Computed values

* Al₆P₅N in P31m, Vac_Al (q = 0) (site 3 of 3), 36-atom cell, from the pure elements: PBE+D3(BJ) (remark: doubtful: it includes the strain energy of another functional's geometry) formation enthalpy 4.56 eV